Compound & Symmetry & System & Method & Remark & Enthalpy of formation [eV per atom] \\
\hline
ordered GaSe₀.₇₅S₀.₂₅ & P3m1, #156 & - & SevenNet-l3i5+D3(BJ) (machine-learned potential) & - & -0.60 \\
ordered Ga₀.₅Al₀.₅Bi & R3m, #160 & - & GGA-PBE & - & 0.04 \\
Ba₆ZrSnO₂ & P4/mmm, #123 & - & SCAN & doubtful: it includes the strain energy of another functional's geometry & -1.00 \\
La3Co2 & R-3 & - & GGA-PBEsol & - & -0.02 \\
Li₂CdGeSe₄ & I4̄2m, #121 & - & GGA-PBE & - & -0.77 \\
ordered GaSe₀.₂₅S₀.₇₅ & P3m1, #156 & - & PET-OMat-S+D3(BJ) (machine-learned potential) & - & -0.67 \\
K₂CuSb & Cmcm, #63 & - & GGA-PBE & - & -0.33 \\
NbMnB & Fmmm & - & GGA-PBE & doubtful: it includes the strain energy of another functional's geometry & -0.18 \\
B₃Al₂P₅ & R3m, #160 & - & PET-MAD-S 1.6 (machine-learned potential) & - & -0.30 \\
Cd₃S₂Te & P3m1, #156 & - & DFT-LDA & - & -0.53 \\
Co₃Sn₂Te₂ & R3̄m, #166 & - & r²SCAN & doubtful: it includes the strain energy of another functional's geometry & 0.19 \\
Hf₂Zr₂N₃ & R3m, #160 & - & TPSS & doubtful: it includes the strain energy of another functional's geometry & -1.58 \\
Pb₅S₂SeTe₂ & I4mm, #107 & - & optB88-vdW & - & -0.55 \\
In3As2Sb & I-4m2 & - & r²SCAN & doubtful: it includes the strain energy of another functional's geometry & -0.32 \\
CsGeI₃ & P4/mbm, #127 & - & GGA-PBEsol & doubtful: it includes the strain energy of another functional's geometry & -1.02 \\
PbSrTi₂O₆ & P4mm, #99 & - & MACE-MPA-0+D3(BJ) (machine-learned potential) & - & -2.95 \\
TaCu & Pm3̄m, #221 & initial space group P4/mmm & MS2 & doubtful: it includes the strain energy of another functional's geometry & 0.17 \\
rock-salt ScBi & - & - & GGA-PBEsol & - & -0.74 \\
Mn₂Fe₃Co₃ & Pmm2, #25 & - & DFT-LDA & doubtful: it includes the strain energy of another functional's geometry & -0.08 \\
Al₂GaNP₂ & P3m1, #156 & - & r²SCAN & - & -0.54 \\
In₅AlP₆ & Cm, #8 & - & GGA-PBEsol & - & -0.26 \\
AlB5N6 & P31m & - & SevenNet-l3i5 (machine-learned potential) & - & -1.11 \\
stannite Cu2ZnSiTe4 & I-42m & - & RPBE & doubtful: it includes the strain energy of another functional's geometry & -0.08 \\
InGaAlN₃ & P3m1, #156 & - & DFT-LDA & - & -0.83 \\